Calculated properties

Within DFT-r2SCAN, Sr2ErBiO6 (P2_1/c) is found to have a κL along the highest-κ direction at 300 K (r2SCAN, BTE) of 4.11 W/(m K).

CuAlSeS (I212121) was studied in DFT-HSE06, where its valence band complexity factor Nv*K* from HSE06 equals 1.1, its HSE06 hole effective mass along the lightest direction equals 0.91 m0, its HSE06 hole effective mass along the heaviest direction equals 1.26 m0, its minimum vertical separation between the two highest valence bands near the VBM (HSE06) equals 0.05 eV, its assured hole Fermi surface complexity factor (HSE06) equals 1.1 and its assured HSE06 hole DOS effective mass equals 1.15 m0.

Within DFT-HSE06, ordered Zr0.75Ti0.25GeO3 (Pm) is found to have a calculated band-gap energy (incl. SOC) of 3.81 eV, a volumetric mass density of 4.85 g/cm³ and an energy above the convex hull of competing phases of 182 meV per atom.

Sc5Hf3N8 (R-3m) was studied in the bands' velocities (r2SCAN, with PBEsol's spin-orbit correction), where its plasma frequency (r2SCAN, with any SOC correction) equals 6.04 eV.